{"compound": "one argon atom introduced into the amorphous Ti37Al27C36 structure", "system": "in one cell, at the most stable site, with nearby atoms Ti 2.67, C 2.85, Al 2.89, Ti 2.89, Ti 3.12 Å away", "method": "DFT (r2SCAN)", "remark": "a most stable site has a host atom moved to another place, and a lower one may have been missed; a learned potential made the glass", "vibrational frequency ν_min of Ar (lowest of 3 modes, fixed host) [cm⁻¹]": 161, "middle of the three Ar normal-mode frequencies in a rigid host [cm⁻¹]": 189, "ν_max of the three Ar modes (host fixed) [cm⁻¹]": 200}